| crystal | space group | case | method | remark | result |
|---|---|---|---|---|---|
| TaIrCuAl | F4̄3m, cubic | - | B3PW91 | - | volume 14.6 Å³ per atom |
| Au2CuSn | R3m | -1.5% biaxial strain in the (10-10) plane | rev-vdW-DF2 | - | density of states within about 0.2 eV of the Fermi level 0.355 states/eV per atom; mean Fermi velocity 9.325 10⁵ m/s; mean in-plane stress, positive in tension -0.419 GPa |
| PdTeSe | Pmn2₁, orthorhombic | - | DFT-HSE06 | - | calculated band gap 0.00 eV |
| YAlCO | P6₃mc, hexagonal | - | MS-B86bl | - | calculated smallest direct gap 2.395 eV |
| Na₂RhO₂F | P3̄m1, trigonal | - | DFT-PBEsol | - | long-wavelength refractive index (mean over directions) 2.220 |
| NaFeO₆Br | P312, trigonal | on the lattice of NaFeO6I | DFT-r2SCAN | - | net moment 0.22 μB per atom |
| Ag2CdI4 | I-42m | -1.2% biaxial strain in the (100) plane | GFN1-xTB (tight binding) | - | lowest optical phonon at the zone centre (negative if imaginary) 36.56 cm⁻¹ |
| Zr₃Zn₂In | P4/mmm, tetragonal | - | DFT-PBEsol | - | density of states within about 0.4 eV of the Fermi level 0.796 states/eV per atom |
| Hf₂Rh | I4/mcm, tetragonal | - | DFT-r2SCAN | - | density of states within about 0.2 eV of the Fermi level 1.120 states/eV per atom; Drude plasma energy (mean over directions) 3.622 eV; Drude plasma energy (in the basal plane) 3.648 eV; Drude plasma energy (along c) 3.569 eV; resistivity times mean free path, ρλ (mean over directions) 12.00 10⁻¹⁶ Ω m²; resistivity times mean free path, ρλ (in the basal plane) 11.24 10⁻¹⁶ Ω m² |
| Ca₂AlNO₂ | Cmc2₁, orthorhombic | - | PBE0 | - | calculated band gap 4.24 eV |
| KAgMgS₂ | P2/c, monoclinic | - | DFT-PBEsol | - | shear modulus (Hill average) 7.80 GPa; Young's modulus (Hill average) 20.73 GPa; Poisson's ratio (Hill average) 0.330; longitudinal speed of sound in a polycrystal 3.105 km/s; transverse speed of sound in a polycrystal 1.566 km/s |
| ZrPtGa | P6₃/mmc, hexagonal | - | DFT-HSE06 | without LO-TO splitting | top optical phonon 252 cm⁻¹ |
| Cd₄ZnS₄Te | Imm2, orthorhombic | - | r2SCAN+SOC | - | calculated band gap 0.78 eV |
| CdZn₄Se₂Te₃ | R3m, rhombohedral | +1% uniaxial strain along [1-100] | HISS+SOC | - | volume 27.4 Å³ per atom |
| NbFePt₂ | P4/mmm, tetragonal | - | DFT-r2SCAN | - | net moment 0.37 μB per atom |
| Ag₂CdSiSeTe₃ | Cm, monoclinic | -3.6% biaxial strain in the (100) plane | PET-OMat-S (machine-learned potential) | - | lowest optical phonon at the zone centre (negative if imaginary) 18.29 cm⁻¹ |